At the r²SCAN level, antimony substituting for silicon (Sb_Si) (site 1 of 2) in LaSi2TaO8 (space group No. 119) (dopant: Sb, 25%) (remark: doubtful: the moment doesn't fit the electron count, so bands are partly filled on this k-mesh) shows a total spin moment per cell of 0.778 μ_B and a maximum local spin moment of 0.174 μ_B.

According to PBE, tin substituting for gallium (Sn_Ga) (site 2 of 4) in ordered GaAs0.75Sb0.25 (space group No. 160) (dopant: Sn, 25%) (remark: doubtful) has a total spin moment per cell of 0.161 μ_B and a maximum local spin moment of 0.026 μ_B.

At the PBE level, N substituting for C (site 4 of 6) in TiSiC2 (space group P3m1) (1 in 18) shows a total spin moment per cell of 0.998 μ_B and a maximum local spin moment of 0.113 μ_B.

According to rev-vdW-DF2, Fe substituting for Mo in WMoS2Se2 (space group P-6m2) (25% Fe) has a total spin moment per cell of 2.002 μ_B and a maximum local spin moment of 1.801 μ_B.

At the r²SCAN+D3(BJ) level, selenium substituting for chlorine (Se_Cl) in CaCl2 (space group No. 166) (1 of 32 replaced) shows a total spin moment per cell of 1 μ_B and a maximum local spin moment of 0.631 μ_B.

According to PBE, a neutral cesium vacancy (V_Cs) in Cs2MnNiI6 (space group No. 164) (supercell size: 30 atoms) has a total spin moment per cell of 8.001 μ_B and a maximum local spin moment of 4.147 μ_B.

According to PBE+D3, arsenic substituting for selenium (As_Se) in ordered InTe0.25Se0.25S0.5 (space group No. 156) (at a (0001) biaxial strain of -1.5% (ordered structure's axes), site fraction 1/4) (remark: doubtful) has a total spin moment per cell of 0.145 μ_B and a maximum local spin moment of 0.045 μ_B.

At the LDA level, a neutral aluminum vacancy (V_Al) in TlAlF4 (space group No. 140) (supercell size: 24 atoms) (remark: doubtful) shows a total spin moment per cell of 0.010 μ_B and a maximum local spin moment of 0.001 μ_B.

At the PBEsol level, a neutral cobalt-on-niobium antisite (Co_Nb) in ordered Ta0.5Nb0.5Co2 (space group No. 216) (supercell size: 24 atoms) (remark: doubtful) shows a total spin moment per cell of 8.713 μ_B.

According to LAK, lead substituting for sodium (Pb_Na) (11-fold site) in hexagonal Na3Sb (1 of 18 replaced) has a total spin moment per cell of 1 μ_B and a maximum local spin moment of 0.205 μ_B.

According to PBE, arsenic substituting for sulfur (As_S) (next to 1 Cd and 3 Zn) in CdZn2S3 (space group No. 156) (dopant: As, 8.33%) (remark: doubtful: the moment doesn't fit the electron count, so bands are partly filled on this k-mesh) has a total spin moment per cell of 0.556 μ_B and a maximum local spin moment of 0.134 μ_B.

At the B3LYP level, As substituting for Se (next to 1 Hg and 3 Mg) in MgHgSe2 (space group R3m) (25% As) (remark: doubtful) shows a total spin moment per cell of 0.000 μ_B and a maximum local spin moment of 0.000 μ_B.

At the PBEsol level, I substituting for S in CdBe3SSe3 (space group R3m) (1 in 4) (remark: doubtful) shows a total spin moment per cell of 0.221 μ_B and a maximum local spin moment of 0.006 μ_B.

At the PBEsol+D3(BJ) level, a neutral arsenic vacancy (V_As) (site 3 of 3) in ordered In0.4Al0.6As (space group No. 5) (supercell size: 40 atoms) (remark: doubtful) shows a total spin moment per cell of 0.926 μ_B and a maximum local spin moment of 0.060 μ_B.

At the PBEsol level, a neutral H interstitial in CaI2 (space group Pnnm) (24-atom cell) shows a total spin moment per cell of 1 μ_B and a maximum local spin moment of 0.413 μ_B.

According to LDA, Ni substituting for Zn in MgCdZnO3 (space group Cm) (1 in 6) has a total spin moment per cell of 2.076 μ_B and a maximum local spin moment of 1.577 μ_B.

According to PBE+D3(BJ), cadmium substituting for gallium (Cd_Ga) (site 2 of 6) in ordered In0.25Ga0.75Se0.625S0.375 (space group No. 156) (dopant: Cd, 16.7%) (remark: doubtful) has a total spin moment per cell of 0.218 μ_B and a maximum local spin moment of 0.125 μ_B.

At the PBEsol level, nitrogen substituting for oxygen (N_O) (next to 1 Hf and 1 Sn) in HfSnO4 (space group No. 51) (dopant: N, 12.5%) shows a total spin moment per cell of 1 μ_B and a maximum local spin moment of 0.642 μ_B.

At the revPBE level, gallium substituting for germanium (Ga_Ge) in Ge3N4 (space group No. 220) (1 of 12 replaced) shows a total spin moment per cell of 1 μ_B and a maximum local spin moment of 0.036 μ_B.

According to PBE, a neutral magnesium vacancy (V_Mg) in ordered Mg0.5Cd0.5Te (space group No. 156) (supercell size: 36 atoms) (remark: doubtful) has a total spin moment per cell of 0.488 μ_B and a maximum local spin moment of 0.086 μ_B.

According to LAK, arsenic substituting for selenium (As_Se) in rock-salt CaSe (1 of 16 replaced) has a total spin moment per cell of 1 μ_B and a maximum local spin moment of 0.300 μ_B.

At the PBEsol level, nitrogen substituting for oxygen (N_O) (next to 1 Mg and 3 Zn) in ordered Mg0.5Zn0.5O (space group No. 156) (dopant: N, 8.33%) (remark: doubtful: the moment doesn't fit the electron count, so bands are partly filled on this k-mesh) shows a total spin moment per cell of 0.757 μ_B and a maximum local spin moment of 0.309 μ_B.

According to PBEsol, neutral hydrogen in an interstitial position (H_i) in beta-Li3N (supercell size: 24 atoms) (remark: doubtful: the moment doesn't fit the electron count, so bands are partly filled on this k-mesh) has a total spin moment per cell of 0.565 μ_B and a maximum local spin moment of 0.064 μ_B.

According to PBEsol, tin substituting for antimony (Sn_Sb) in a sheet of InSbSe2Te (dopant: Sn, 14.3%) (remark: doubtful) has a total spin moment per cell of 0.394 μ_B and a maximum local spin moment of 0.035 μ_B.

According to PBE+D3(BJ), a neutral Al interstitial in Al4Se3S (space group P3m1) (32-atom cell) (remark: doubtful) has a total spin moment per cell of 0.375 μ_B and a maximum local spin moment of 0.015 μ_B.

At the r²SCAN level, phosphorus substituting for selenium (P_Se) in B2CSe (space group No. 160) (1 of 7 replaced) (remark: doubtful: the moment doesn't fit the electron count, so bands are partly filled on this k-mesh) shows a total spin moment per cell of 0.555 μ_B and a maximum local spin moment of 0.037 μ_B.

According to PBE, a neutral fluorine vacancy (V_F) (site 1 of 3) in CsBrF4 (space group No. 71) (supercell size: 24 atoms) has a total spin moment per cell of 1 μ_B and a maximum local spin moment of 0.415 μ_B.

At the r²SCAN level, phosphorus substituting for sulfur (P_S) (next to 1 Hf and 2 Sn) in HfSnS4 (space group No. 74) (1 of 16 replaced) shows a total spin moment per cell of 1 μ_B and a maximum local spin moment of 0.342 μ_B.

According to PBE+D3(BJ), Al substituting for Ge (site 3 of 3) in Si3Ge3N8 (space group Pm) (8.33% Al) (remark: doubtful: the moment doesn't fit the electron count, so bands are partly filled on this k-mesh) has a total spin moment per cell of 0.673 μ_B and a maximum local spin moment of 0.072 μ_B.

At the PBEsol level, a neutral zinc-on-tin antisite (Zn_Sn) in ZnSnO3 (space group No. 155) (supercell size: 40 atoms) (remark: doubtful) shows a total spin moment per cell of 2 μ_B.

According to LAK, a neutral chromium vacancy (V_Cr) in AuCrS2 (space group No. 166) (supercell size: 32 atoms) (remark: doubtful: the moment doesn't fit the electron count, so bands are partly filled on this k-mesh) has a total spin moment per cell of 5.778 μ_B and a maximum local spin moment of 2.987 μ_B.

According to PBEsol, a neutral F vacancy (next to 6 Cs) in Cs3RbF4 (space group Pm-3m) (32-atom cell) has a total spin moment per cell of 0.964 μ_B and a maximum local spin moment of 0.017 μ_B.